PBE+D3(BJ) run on NbS2, ultrathin sheet, two monolayers in the same orientation, sulfur above niobium finished: density of states within about 0.2 eV of the Fermi level = 0.582 states/eV per atom, binding energy of the two layers = 0.499 J/m²
PBE+D3(BJ) run on TaS2, ultrathin sheet, double layer, interlayer rotation 180°, S at the Ta top site finished: density of states within about 0.2 eV of the Fermi level = 0.745 states/eV per atom, binding energy of the two layers = 0.502 J/m²
DFT (LDA) run on NbOS, sheet, two layers, turned 180°, O over Nb finished: density of states within about 0.2 eV of the Fermi level = 1.175 states/eV per atom